Simulation summary

* Rb2PtH6 (Fm-3m), (110) surface, 8.9 Å film: PBEsol E_surf 0.2 J/m2
* Ta6Ni7 (R-3m), (10-11) surface, 12.3 Å film: EAM (force field) E_surf 2.3 J/m2
* orthorhombic-I zirconium(IV) oxide(010) surface (Pbca), 10.0 Å thin film: SevenNet-0 (machine-learned potential) E_surf 1.4 J/m2 [experimental value: ZrO2 (monoclinic, P21/c): mean surface energy = 1.9 J/m² (surface enthalpy, derived from calorimetric data)]
* ZnHgS2(100) surface (Pmn21), 9.8 Å thin film: MS1 (remark: doubtful: it includes the strain energy of another functional's geometry) E_surf 0.3 J/m2
* Fe3Ta2Zr(110) surface (P4/mmm), 8.6 Å thin film: EAM (force field) E_surf 2.4 J/m2
* La5P4Sb(100) surface (C2/m), 12.4 Å thin film: HSE06 (remark: doubtful: it includes the strain energy of another functional's geometry) E_surf 1.4 J/m2
* NbO2 (niobium(IV) oxide) (P21/c), (001) face, 7.6 Å thin film: r2SCAN E_surf 1.4 J/m2
* Ga2Ce(11-20) surface (P6/mmm), 6.3 Å thin film: PBEsol E_surf 1.4 J/m2
* Ni5Fe(101) surface (P4/mmm), 11.9 Å thin film: HSE06 (remark: doubtful: it includes the strain energy of another functional's geometry) E_surf 1.6 J/m2
* Zr3NO(0001) surface (R-3), 20.8 Å thin film: WC (remark: doubtful: it includes the strain energy of another functional's geometry) E_surf 1.8 J/m2
* AlGaN2(010) surface (Pna21), 9.4 Å thin film: WC (remark: doubtful: it includes the strain energy of another functional's geometry) E_surf 2.2 J/m2
* Ag2Au3Pt2(001) surface (C2/m), 17.0 Å thin film: r2SCAN+SOC (remark: doubtful: it includes the strain energy of another functional's geometry) E_surf 1.1 J/m2
* Rh3ScY2(100) surface (Cmmm), 9.4 Å thin film: PET-OMat-S (machine-learned potential) E_surf 1.3 J/m2
* ZnCuPdCa(11-20) surface (R3m), 8.5 Å thin film: r2SCAN+D3(BJ) E_surf 1.4 J/m2
* Fe2P2O7 (iron(II) diphosphate) (C2/m), (010) face, 8.0 Å thin film: r2SCAN E_surf 0.5 J/m2
* Ag5Al (P-62m), (10-10) surface, 17.1 Å film: HSEsol (remark: doubtful: it includes the strain energy of another functional's geometry) E_surf 1.1 J/m2